Calculated properties

With r²SCAN+U, we obtain for AlO4Ti2 (I-4, No. 82) an effective mass of electrons of 2.30 m₀.
With r²SCAN+rVV10, we obtain for Br6CdU (C2/m, No. 12) an effective mass of electrons of 12.00 m₀.
Calculations on CsI8In2Rb (R-3, No. 148) with r²SCAN+rVV10 yield an effective mass of electrons of 0.67 m₀.
Calculations on CuO4S (P-42c, No. 112) with r²SCAN yield an effective mass of electrons of 5.60 m₀.
With r²SCAN+rVV10, we obtain for KP (P212121) an effective mass of electrons of 0.63 m₀.
With r²SCAN, we obtain for CsH6IrZn (P312, No. 149) an effective mass of electrons of 1.20 m₀.
With r²SCAN, we obtain for BaRh4S8 (C2/m, No. 12) an effective mass of electrons of 1.00 m₀.
Calculations on Ag2MoO4 (Cm, No. 8) with r²SCAN yield an effective mass of electrons of 0.92 m₀.
With r²SCAN+rVV10, we obtain for PbS (P2_1/m, No. 11) an effective mass of electrons of 0.28 m₀. Experiment gives PbS (Fm-3m) an electron mass of 0.1 m_e.
Calculations on MgCdZn2O4 (I-42m) with r²SCAN yield an effective mass of electrons of 0.24 m₀.
Calculations on AgCuF3 (P-1, No. 2) with r²SCAN yield an effective mass of electrons of 7.10 m₀.
With r²SCAN+U+rVV10, we obtain for Cl6CrTlV (P-31c, No. 163) an effective mass of electrons of 4.70 m₀.
Calculations on C22H18Ag4N4O8 (P-1) with r²SCAN+rVV10 yield an effective mass of electrons of 11.00 m₀.
With r²SCAN+rVV10, we obtain for C7H14O6 (C2, No. 5) an effective mass of electrons of 3.50 m₀.
Calculations on B12BaSn (Fm-3m, No. 225) with r²SCAN yield an effective mass of electrons of 0.30 m₀.
Calculations on ordered Rb0.5K2.5Bi (P3m1, No. 156) with r²SCAN+rVV10 yield an effective mass of electrons of 0.12 m₀.
With r²SCAN, we obtain for Ba2SnOF6 (Cc) an effective mass of electrons of 0.71 m₀.
With r²SCAN, we obtain for TlPb2AlF8 (P-1) an effective mass of electrons of 0.74 m₀.
With r²SCAN, we obtain for ClFrO4 (P4_2/nmc, No. 137) an effective mass of electrons of 0.51 m₀.
With r²SCAN+rVV10, we obtain for Cs4Y3UTe8 (R-3m) an effective mass of electrons of 0.48 m₀.
With r²SCAN+rVV10, we obtain for C16H12MnN2O4 (P-1, No. 2) an effective mass of electrons of 2.10 m₀.
With r²SCAN, we obtain for AgNa2S4U (P2/m, No. 10) an effective mass of electrons of 9.90 m₀.
Calculations on N6Na3NbNp2 (P-1, No. 2) with r²SCAN yield an effective mass of electrons of 8.90 m₀.
With r²SCAN+rVV10, we obtain for Br8Na6Sr (Fm-3m, No. 225) an effective mass of electrons of 0.34 m₀.
Calculations on Cl4CsPu (P2_1/c, No. 14) with r²SCAN+rVV10 yield an effective mass of electrons of 9.30 m₀.
Calculations on Cu2O6Se3 (P-1, No. 2) with r²SCAN+rVV10 yield an effective mass of electrons of 4.10 m₀.
Calculations on CaCl6Cs2Ge (Fm-3m, No. 225) with r²SCAN+rVV10 yield an effective mass of electrons of 0.69 m₀.
With r²SCAN, we obtain for LuHPo (P-6m2) an effective mass of electrons of 0.32 m₀.
Calculations on AgNaO (I4/mmm, No. 139) with r²SCAN yield an effective mass of electrons of 0.61 m₀.
Calculations on C5H4O2N2 (P21/m) with r²SCAN+rVV10 yield an effective mass of electrons of 3.50 m₀.
Calculations on CsMg(NH)(NH2) (Pnma) with r²SCAN yield an effective mass of electrons of 0.39 m₀.
With r²SCAN, we obtain for F6SiSr (R-3, No. 148) an effective mass of electrons of 0.56 m₀.